rutile TiO2 [P42/mnm], Tc on Ti's site, charge +2, spin 1/2, about C2 symmetry, nucleus: Tc with 6 O at 1.74 to 2.12 Å, part of the defect and with the most spin by HSE06 (remark: transition-metal guests' couplings missed their lab check; the orbital term is left out, and may be large) => ⁹⁹Tc dipolar hyperfine constant b (A∥ = a + 2b) -141 MHz